Calculated properties

CsInBr3 [Fm-3m] by r2SCAN+rVV10, averaged at 300 K -> mean hole mass 0.51 mₑ
lithium silver arsenide Li5AgAs2 [I-42d, No. 122] by a calculation of effective masses (r2SCAN on HSE06's structure, without spin-orbit coupling) -> mean hole mass 0.42 mₑ, density-of-states mass of the electrons 0.56 mₑ, electron mass in the lightest direction 0.38 mₑ, electron mass in the heaviest direction 0.66 mₑ, electrons' distance to the next band at their edge 0.05 eV, density-of-states mass of the holes 0.63 mₑ
BiAlBr6 [P-1] by r2SCAN+rVV10, averaged at 300 K -> mean hole mass 5.15 mₑ
iron ruthenium phosphide FeRuP8 [C2, No. 5] by r2SCAN, averaged at 300 K -> mean hole mass 0.571 mₑ
NbSe2Cl2 [C2/m, No. 12] by r2SCAN+D4, averaged at 300 K -> mean hole mass 1.92 mₑ
calcite-type InBO3 by a calculation of effective masses (r2SCAN on HSE06's structure, without spin-orbit coupling) -> mean hole mass 1.76 mₑ, density-of-states mass of the electrons 0.46 mₑ, electron mass in the lightest direction 0.40 mₑ, electron mass in the heaviest direction 0.64 mₑ, electrons' distance to the next band at their edge 3.56 eV, density-of-states mass of the holes 6.50 mₑ
Bi2OS2 [P4/nmm, No. 129] by r2SCAN, averaged at 300 K -> mean hole mass 0.23 mₑ
magnesium zinc oxide MgZn2O3 [Cmc2_1, No. 36] by a calculation of effective masses (r2SCAN on HSE06's structure, without spin-orbit coupling) -> mean hole mass 2.94 mₑ, density-of-states mass of the electrons 0.28 mₑ, electron mass in the lightest direction 0.28 mₑ, electron mass in the heaviest direction 0.29 mₑ, electrons' distance to the next band at their edge 4.56 eV, density-of-states mass of the holes 3.89 mₑ
Rb2Al2Sb2O7 [P-3m1, No. 164] by r2SCAN, averaged at 300 K -> mean hole mass 5.06 mₑ
AgSbSe2 [Fd-3m, No. 227] by r2SCAN, averaged at 300 K -> mean hole mass 0.36 mₑ
Ba2TeO4 [Fmm2, No. 42] by r2SCAN, averaged at 300 K -> mean hole mass 3.00 mₑ
Cd2SiO4 [Fddd, No. 70] by r2SCAN, averaged at 300 K -> mean hole mass 3.46 mₑ